First-principles data

Formula & Symmetry & Functional & Tc (aniso. Eliashberg) [K] \\
\hline
rhombohedral Ra₂Pt & R-3m & anisotropic Eliashberg theory in PBEsol & 0.0 \\